Q: What does ωB97X-D3(BJ) give for the gas-phase conversion of RhF6 to Rh(CH3S)F5 via protonolysis by CH3SH with release of HF?
A: The transition-state entropy at 298 K and 1 bar (relative to the separated reactants, quartet path, step 2 of 2) is -126.5 J/(mol K) and the zero-point contribution to the transition-state enthalpy (relative to the separated reactants, quartet path, step 2 of 2) is 0.9 kJ/mol.

Q: What does ωB97X-D3(BJ) give for the gas-phase oxidative addition Pt(acac)2 + CH4 → PtH(acac)2(CH3) (acac: acetylacetonate)?
A: The singlet TS entropy with respect to the isolated reactants (step 2 of 2, 298 K, 1 bar) is -110.8 J/(mol K) and the vibrational zero-point term in H(TS) − H(separated reactants) for elementary step 2 of 2 along the singlet route is -4.7 kJ mol⁻¹.

Task: estimate the ωB97X-D3(BJ) result for the gas-phase ligand exchange SiCl(CH3)3 + SiCl(CH3)3 → SiCl2(CH3)2 + Si(CH3)4.
Answer: singlet TS entropy with respect to the isolated reactants (step 1 of 2, 298 K, 1 bar) -175.9 J/(mol K) and vibrational zero-point term in H(TS) − H(separated reactants) for elementary step 1 of 2 along the singlet route 3.1 kJ mol⁻¹

Task: estimate the ωB97X-D3(BJ) result for the gas-phase reaction MoH2Cp2 + Si(OCH3)(OSiH3)3 → MoH(OSi(OSiH3)3)Cp2 + CH4 (second reactant: a molecular model of a methoxy group; surface modeled: silica).
Answer: singlet TS entropy with respect to the isolated reactants (step 1 of 2, 298 K, 1 bar) -219.5 J/(mol K) and vibrational zero-point term in H(TS) − H(separated reactants) for elementary step 1 of 2 along the singlet route -3.6 kJ mol⁻¹

Task: estimate the ωB97X-D3(BJ) result for the gas-phase conversion of PtF6 to PtF5I via protonolysis by HI with release of HF.
Answer: triplet-path TS entropy, step 2 of 2, at 298 K and 1 bar with respect to infinitely separated reactants -100.3 J/(mol K) and zero-point contribution to the transition-state enthalpy relative to the separated reactants, triplet path, step 2 of 2 8.9 kJ mol⁻¹

Task: estimate the ωB97X-D3(BJ) result for the gas-phase ligand exchange PtHCl(CO)2 + SiH4 → PtH2(CO)2 + SiH3Cl.
Answer: singlet TS entropy with respect to the isolated reactants (step 2 of 2, 298 K, 1 bar) -118.1 J/(mol K) and vibrational zero-point term in H(TS) − H(separated reactants) for elementary step 2 of 2 along the singlet route 0.7 kJ mol⁻¹